{"compound": "WSSe", "system": "P substituting for S in a sheet, 1 in 12", "method": "DFT (PBEsol)", "remark": "doubtful", "electron affinity [eV]": 5.58}
{"compound": "ordered Mg0.5Hg0.5O", "space_group": "P3m1", "system": "(11-20) surface, t_film = 8.4 Å", "method": "DFT (PBE)", "electron affinity [eV]": 4.45}
{"compound": "Ge3H", "system": "two-dimensional structure, Br substituted for the outermost H atoms", "method": "HSE06 hybrid DFT", "electron affinity [eV]": 4.91}
{"compound": "ordered Sn0.5Ge0.5Se2", "system": "two-dimensional structure", "method": "HSE06 hybrid DFT", "electron affinity [eV]": 5.37}